Simulation summary

formula & case & functional & remark & result \\
\hline
thermal ALD of Ru on Ru(0001) using Ru(Me-amd)2(CO)$_2$ and HCOOH & doses: 10 Pa for 2 s then 100 Pa for 10 s, with 5 s purges, Me-amd: N,N'-dimethylacetamidinate & a mean-field microkinetic model on r2SCAN+rVV10//rev-vdW-DF2 (worse than guessing on published processes) & this model missed its lab check; the model has no sink for the precursor's carbon, so any that stays limits growth; no growth of Ru, with solid C favoured; that may be false, as this functional puts deposition too far uphill & net Ru deposition per ALD cycle at 100 °C 0.00 atoms/nm²; net Ru deposition per ALD cycle at 200 °C 0.013 atoms/nm² \\
RuSi growth by thermal ALD on CsCl-type RuSi(110) with Ru/Si termination (Ru(CO)$_5$ pulsed first, SiH$_3$CH$_3$ second) & doses: 10 Pa for 2 s then 100 Pa for 10 s, with 5 s purges & a mean-field microkinetic model on r2SCAN+rVV10//rev-vdW-DF2 (worse than guessing on published processes) & this model missed its lab check; growth from the precursor alone may be false; the model has no sink for the precursor's carbon, so any that stays limits growth; saturation is unsure, as dense layers rebuild the surface; unlimited, CVD-like growth from an endless supply of gas, off the film's composition, with solid C favoured & net Ru deposition per ALD cycle at 200 °C 58 atoms/nm²; net Si deposition per ALD cycle at 200 °C 0.33 atoms/nm²; net Ru deposition per ALD cycle at 300 °C 470 atoms/nm²; net Si deposition per ALD cycle at 300 °C 1.0 atoms/nm²; net Ru deposition per ALD cycle at 400 °C 7.1 atoms/nm²; net Si deposition per ALD cycle at 400 °C 11 atoms/nm² \\